Simulation summary

| Formula | Symmetry | System | Functional | Remark | Surface energy per unit area [J/m^2] |
|---|---|---|---|---|---|
| HfTiBi | Pnma | (100) facet, film thickness 10.9 Å | rev-vdW-DF2 | doubtful: it includes the strain energy of another functional's geometry | 1.8 |
| V₂Ni₃ | Cmcm | (110) facet, film thickness 8.3 Å | DFT-LDA | doubtful: it includes the strain energy of another functional's geometry | 3.2 |
| NbRuCu | I4mm | (110) facet, film thickness 11.4 Å | SevenNet-l3i5 (machine-learned potential) | - | 2.0 |
| WNi₃Zn₂ | P4/mmm | (101) facet, film thickness 12.9 Å | HSE06 hybrid DFT | doubtful: it includes the strain energy of another functional's geometry | 2.3 |
| Y₂GaSi₂ | Immm | (100) facet, film thickness 6.0 Å | HISS | doubtful: it includes the strain energy of another functional's geometry | 1.5 |
| Ta₅Pd | Cmmm | (010) facet, film thickness 20.2 Å | PET-MAD-S 1.6 (machine-learned potential) | - | 3.0 |
| Sr₂Cu | I4/mcm | (101) facet, film thickness 12.9 Å | DFT (PBEsol) | - | 0.4 |
| Ti3Ge | Cmcm | (100) surface, 9.0 Å film | DFT (PBEsol) | - | 2.5 |
| Au₂In₃ | P6₃/mmc | (0001) facet, film thickness 13.2 Å | r2SCAN meta-GGA | - | 0.7 |
| PtCu | Pmc2₁ | (110) facet, film thickness 4.5 Å | CHGNet 0.3.0 (machine-learned potential) | - | 1.0 |
| Al3PAs2 | Cmc21 | (100) surface, 11.9 Å film | HSE06 hybrid DFT | - | 0.8 |
| Hf₅TaFe₄ | P4/mmm | (110) facet, film thickness 8.8 Å | optB88-vdW | doubtful: it includes the strain energy of another functional's geometry | 2.4 |
| InSb₂Se | P1̄ | (010) facet, film thickness 13.9 Å | HSE06 hybrid DFT | - | 0.0 |
| BeHgS2 | Pmn21 | (100) surface, 5.5 Å film | PET-OMat-S (machine-learned potential) | - | 0.2 |
| TiCoNiCu | P4mm | (110) facet, film thickness 8.4 Å | r2SCAN meta-GGA | doubtful: it includes the strain energy of another functional's geometry | 2.0 |
| Ta₂Mo | P3̄m1 | (112̄0) facet, film thickness 9.1 Å | HSE06 hybrid DFT | doubtful: it includes the strain energy of another functional's geometry | 2.8 |